- Ag<sub>2</sub>Au<sub>6</sub>Mn (space group C2/m, No. 12): r²SCAN average volume per atom 17.2 Å³ per atom